MgPt2Al (Fm-3m) by r²SCAN -> net magnetic moment μ 0.00 Bohr magnetons per atom
Al2 Ni3 (#2) by r²SCAN -> net magnetic moment μ 0.00 Bohr magnetons per atom
Sb1 Sc1 Y1 (#129) by r2SCAN+rVV10 (remark: the magnetic order is undecided) -> net magnetic moment μ 0.11 Bohr magnetons per atom
Al2 Cu2 K1 O12 Sc1 Si2 (#2) by r2SCAN+U -> net magnetic moment μ 0.00 Bohr magnetons per atom
N3 Ti2 Zr2 (#65) by r²SCAN -> net magnetic moment μ 0.00 Bohr magnetons per atom
Ba1 O4 Ra1 (#129) by r2SCAN+rVV10 -> net magnetic moment μ 0.00 Bohr magnetons per atom
CoNi2Ga3 (P-3m1) by r²SCAN -> net magnetic moment μ 0.00 Bohr magnetons per atom
K3HgRu4O12 (R3) by r²SCAN -> net magnetic moment μ 0.01 Bohr magnetons per atom
O1 Y4 (#164) by r²SCAN (remark: the magnetic order is undecided) -> net magnetic moment μ 0.11 Bohr magnetons per atom
Ba2 Eu1 O6 Re1 (#225) by r²SCAN -> net magnetic moment μ 0.80 Bohr magnetons per atom
O5 Tl4 U1 (#87) by r²SCAN -> net magnetic moment μ 0.00 Bohr magnetons per atom
Au1 N1 Ta2 (#164) by r²SCAN -> net magnetic moment μ 0.00 Bohr magnetons per atom
IrPtB (Pnma) by r2SCAN+rVV10 -> net magnetic moment μ 0.00 Bohr magnetons per atom
boron subarsenide (B6As) by r2SCAN+rVV10 -> net magnetic moment μ 0.00 Bohr magnetons per atom
Ag14 Ge16 Ni45 (#147) by r²SCAN (remark: the magnetic order is undecided) -> net magnetic moment μ 0.02 Bohr magnetons per atom
Li1 Na14 (#136) by r²SCAN -> net magnetic moment μ 0.00 Bohr magnetons per atom
O7 Pb1 V2 (#14) by r2SCAN+U -> net magnetic moment μ 0.00 Bohr magnetons per atom
K1 Mo1 O3 (#65) by r²SCAN (remark: the magnetic order is undecided) -> net magnetic moment μ 0.00 Bohr magnetons per atom
Sc2HfO5 (Cmcm) by HSE -> net magnetic moment μ 0.00 Bohr magnetons per atom
Ba3 Mo2 O9 (#167) by r²SCAN -> net magnetic moment μ 0.00 Bohr magnetons per atom
As4 Ni1 Sn3 (#121) by r2SCAN+rVV10 -> net magnetic moment μ 0.00 Bohr magnetons per atom
ZrMoSe (P4/nmm) by r²SCAN -> net magnetic moment μ 0.00 Bohr magnetons per atom
GaAlS3 (Cc) by r2SCAN+rVV10 -> net magnetic moment μ 0.00 Bohr magnetons per atom
Co2 Si1 (#140) by r²SCAN -> net magnetic moment μ 0.00 Bohr magnetons per atom